First-principles data

| formula | space group | system | functional | remark | result |
|---|---|---|---|---|---|
| OH-terminated m-HfO₂(001) (7.6 bridging OH nm⁻²) | - | O atom (in CHO2; bonded to C; accepting 2 H bonds from O) of reacted HCOOH (split into CHO2 (on Hf) and H (on O)), surface concentration Γ = 0.95 nm⁻² | r2SCAN on r2SCAN+rVV10 geometries | other products may be lower | Bader charge on O in the ground state -1.23 e; q_Bader(O) with the core hole (hole charge included) -0.69 e; Bader electron gain ΔN of the adsorbate in response to core ionization (overestimates the transferred charge) 0.18 |
| interstitial Co in amorphous TiSi₂O₆ | - | in charge state -1, E_F = (E_VBM + E_CBM)/2, averaged over the most favourable site per cell | PBEsol on r2SCAN geometries | not checked against measurements; a learned potential made the glass; charge or spin leaves the guest in some cells; an electronic state is unsure; this method may prefer other sites | insertion energy relative to bulk Co 4.00 eV; solution energy (atomic Co reference) -1.82 eV |
| perovskite BaTiO₃:Y,Al (2 Y_Ba + 2 Al_Ti per 8 f.u.) | - | Cm structure, one quasi-random supercell, no external stress, pseudo-cubic axes a, b, c from shortest to longest | DFT-PBEsol | the same calculation in r2SCAN+rVV10 missed its lab check; the cell is polar, so this may be a frozen ferroelectric's response; its symmetry isn't settled | ω_soft (E ∥ a) 101 cm^-1; frequency of the soft mode polarized along b 101 cm^-1; ω_soft (E ∥ c) 90 cm^-1; relative contribution of the soft mode to the lattice dielectric constant along a 0.17; relative contribution of the soft mode to the lattice dielectric constant along b 0.17; soft-mode fraction of the ionic dielectric constant along c 0.13 |
| reaction Ta(NH3)(Cp)* → Ta(NH3)* + (Cp)* on N-terminated ε-TaN(10-11) | - | - | harmonic transition-state theory on r2SCAN+rVV10//rev-vdW-DF2 | the same calculation in rev-vdW-DF2 missed its lab check on barriers; the barrier may be far too high, as the path may not begin at the reactant's lowest pose; DFT didn't follow the whole path | log10 k_f(200 °C) in s⁻¹ -2.8; log10 k_f(300 °C) in s⁻¹ 0.4; log10 k_f(400 °C) in s⁻¹ 2.6; log10 of the site-normalized backward rate constant in s⁻¹ at unit coverages, 300 °C 6.1 |
| amorphous In-Zn oxide (In:Zn = 2:1) | - | In atom (bonded to 5 O at 2.08 to 2.26 Å), defect-free, quenched sample 4 | LAK on r2SCAN geometries | such values missed their lab check, which had only other elements; a learned potential made the glass | C_Q (e²qQ/h) of ¹¹⁵In 159 MHz |
| amorphous In-Ga-O with In:Ga = 1:2 | - | O atom (bonded to 2 In and 2 Ga; 2.92 Å from the defect) at interstitial H (charge -1; as H on metal; nearest metals Ga at 1.6 Å, In at 2.5 Å, Ga at 2.7 Å, Ga at 2.8 Å and In at 3.5 Å) | HSE06 on r2SCAN geometries | such values missed their lab check; a learned potential made the glass; usually not the lowest form at this charge; includes a lasting rearrangement of the glass | ¹⁷O QCC (C_Q) 4.03 MHz |
| an In dangling bond (backed by two P and one O) with Mg in place of the In near the interface of Al2O3 on In-terminated InP(001) | - | 0.4 Å into the InP from interface 1, the upper cation-terminated (001) face of InP against Al2O3 | HISS | one site in one model; shallow levels aren't counted | lowest-energy charge state over the entire InP bandgap 0.00 e |
| diffusion of the interstitial N along the coincidence interface of tetragonal MoSi2(110) with β-Si3N4(0001) | - | commensurate 3:1 interface supercell, rotated 29.9°, Si₃N₄ strained 3.1%/2.8% | RPBE | the same calculation in r2SCAN missed its lab check; an idealized interface | defect segregation energy, E_seg, from the MoSi₂ bulk to the boundary (negative for attraction) -3.89 eV |
| a-Al₂O₃ (7.2 OH/nm²) | - | surface O atom (bonded to H and Al, and to Hf of the adsorbate; level with the adsorbate-free surface's top heavy atom) beside intact adsorbed Hf(OtBu)4, surface concentration Γ = 0.45 nm⁻² | r2SCAN on r2SCAN+rVV10 geometries | one small patch, and a learned potential made the glass; the surface is metastable, as it has a lower form; partly dissociated, with a bond stretched by over 18%; a bond of the surface opens | Bader charge on O in the ground state -1.43 e; q_Bader(O) with the core hole (hole charge included) -0.88 e |
| monoanion [Cu(C₈H₄O₄)(H₂O)₂]⁻ in water solution | - | T-shaped, singlet, ligand bound by 1 carboxyl O; ligand, in any protonation state: phthalate | B3LYP-D4/C-PCM with 12 explicit outer waters | - | ⟨r(Cu–O_carboxyl)⟩ 1.911 Å; average copper–water bond length 2.152 Å; number of hydrogen bonds donated to outer-sphere water molecules 3; n_HB accepted from outer-shell waters 9 |
| O interstitial at SiO₂/4H-SiC interfaces on the two polar faces | - | 0.6 Å into the amorphous SiO2 from interface 2, the C face, (000-1), of 4H-SiC against SiO2, bonded to 1 C + 2 Si at charge +2, bonded to 2 Si at charge -2 | HISS | one site in one model; a metastable level in HSE06; the same calculation in HSE06 missed its lab check | 0/-1 trap level above the valence band edge of 4H-SiC 3.45 eV; -1/-2 trap level above the valence band edge of 4H-SiC 3.17 eV |
| monoclinic ZrO2 | P21/c | Ni on Zr's site, net spin 1 μB at charge +1 and 2 μB at charge 0 | HISS | the same atoms are lower as another defect; the host itself traps this carrier about as well; this method missed its lab check | donor level (+/0) above E_v 0.84 eV; donor level (+/0) below E_c 5.30 eV |
| Be+Hf co-substituted AlN in the zinc blende structure (cation site fractions: Be 25%, Hf 25%) | - | σ = 0, single SQS configuration, Al₂₄Be₁₂Hf₁₂N₄₈ | HSE06 on r2SCAN+rVV10 geometries | this method missed its lab check | calculated bandgap (counting any defect levels) 2.96 eV |
| Zn2SnO4 (P4122) with Cl on 6.25% of the O sites (3.1×10²¹ cm⁻³) | - | periodic array of neutral dopants, site beside 3 Zn and 1 Sn, at the undoped r2SCAN lattice, no spin-orbit coupling | TASK on r2SCAN geometries | not checked against measurements | rigid-band E_F − E_CBM of the pure host at equal electron concentration 1.801 eV; rigid-band DOS at E_F of the host at the same n-type carrier concentration 3.8e+21 per eV per cm³ |
| interstitial Al in amorphous Hf₂Si₂O₅N₂ | - | E_F = (E_VBM + E_CBM)/2 | HSE06 on r2SCAN geometries | not checked against measurements; a learned potential made the glass | most stable charge state 3 e |
| step in which adsorbed CH₂C(O)CHCHCHC and adsorbed O react to give adsorbed CH₂C(O)CCHCHC and adsorbed OH on Pt(111) | - | - | harmonic transition-state theory on RPBE//rev-vdW-DF2 | - | base-10 logarithm of the per-site forward rate constant in s⁻¹ at 200 °C and unit coverages 5.5; base-10 logarithm of the per-site forward rate constant in s⁻¹ at 300 °C and unit coverages 6.9; base-10 logarithm of the per-site forward rate constant in s⁻¹ at 400 °C and unit coverages 7.9; log10 of the site-normalized backward rate constant in s⁻¹ at unit coverages, 300 °C 4.7 |
| orthorhombic Hf0.5Zr0.5O2(100) on amorphous SiO2 | - | O atom (bonded to 1 O at 1.45 Å, 1 Al at 1.98 Å and 1 Zr at 2.07 Å; bonded to the added Al; 1.6 Å into the orthorhombic Hf0.5Zr0.5O2 from the interface) at an O vacancy with 2 Al in place of Hf and Zr beside it (charge +2; 1.2 Å into the orthorhombic Hf0.5Zr0.5O2 from the interface) in a stack | r2SCAN ΔSCF on HSE06 geometries | atoms' shifts narrowly missed their lab check; one small model of the interface; the alloy is an ordered stand-in; a final state kept from drawing electrons into an empty level | ΔE_B(O 1s) relative to the mean defect-free o-Hf₀.₅Zr₀.₅O₂ line 2.90 eV |
| β-Si₃N₄ | - | magnesium-aluminum pair (Mg_Si–Al_Si), charge 0, spin 1/2, about C1 symmetry, nucleus: Si with 4 N at 1.72 to 1.74 Å, 1.73 Å from the atom with the most spin, mean of 2 alike | r2SCAN on HSE06 geometries | - | atomic spin population (Voronoi partitioning) -0.004 electrons |
| amorphous Ga-Zn-O with Ga:Zn = 2:1 | - | O atom (bonded to 2 Ga and 2 Zn; to 1 Ga and 2 Zn without the defect; 3.72 Å from the defect) at interstitial H (charge +1; as a hydroxyl; nearest metals Ga at 2.3 Å, Zn at 2.4 Å, Ga at 2.5 Å, Ga at 2.5 Å and Zn at 2.6 Å) | LAK on r2SCAN geometries | such values missed their lab check; a learned potential made the glass | ¹⁷O QCC (C_Q) -3.34 MHz |
| amorphous Ga₂O₃ | - | O atom (bonded to 3 Ga; 2.80 Å from the defect) at an O vacancy holding one H (charge -1; as H on metal; the missing O was bonded to 3 Ga; nearest metals Ga at 1.7 Å, Ga at 1.7 Å, Ga at 2.0 Å, Ga at 3.3 Å and Ga at 3.3 Å) | DFT-r2SCAN | such values missed their lab check; a learned potential made the glass; metals trap two of the electrons | ¹⁷O QCC (C_Q) 3.58 MHz; quadrupole asymmetry parameter η 0.71 |
| gas-phase abstraction Rh(EtCp)(CO)2 + O → Rh(cyclo[C(CHCH3)CHCHCHCH])(CO)2 + OH | - | - | PW6B95-D3(BJ)//ωB97X-D3(BJ) | the same calculation in ωB97M-V missed its lab check on activation energies | activation enthalpy at 298 K relative to the separated reactants on the triplet surface -48.8 kJ mol⁻¹ |
| cubic BAs | F-43m, cubic | aluminum interstitial, at the energy minimum of the migration path | DFT-PBEsol | not checked against measurements | relaxation volume (charge state +3, electron reservoir at the VBM) 17.2 Å^3; Ω_rel for q = +3 with E_F at the conduction-band minimum 13.8 Å^3 |
| Cl-terminated Si₀.₅Ge₀.₅(100)-(2×1) surface with one Cl per dimer atom | - | etch step (*Si)SiCl3 + Cl(g) → *Si• + SiCl4(g) (Cl• breaking the last Si-Si back bond; once the site has reacted with 2 Cl2), site where one silicon atom initially binds three chlorine atoms at 2.05, 2.06 and 2.06 Å and a second silicon at 2.46 Å, in-plane cell area 1.22 nm² | transition-state theory on HSE06-D3(BJ)//r2SCAN+rVV10 with a CCSD(T) cluster correction | this method missed its lab check on barriers; includes the strain of a crowded layer; one random arrangement of the alloy; semilocal DFT tends to lower or remove radicals' barriers; without the halogen atom's spin-orbit coupling | log10 of the reaction rate per free site (s⁻¹) from the gas at 1 Torr and 25 °C -3.8; log10 of the reaction rate per free site (s⁻¹) from the gas at 1 Torr and 250 °C -0.4; log10 of the reaction rate per free site (s⁻¹) from the gas at 1 Torr and 600 °C 1.5 |
| gas-phase dissociative electron attachment e⁻ + Pt(OH)(Me-amd) → Pt(Me-amd)⁻ (rearranged) + OH | - | Me-amd: N,N'-dimethylacetamidinato | B2GP-PLYP-D3(BJ)//ωB97X-D3(BJ) | not checked against measurements | thermodynamic threshold (T = 0 K) 2.25 eV |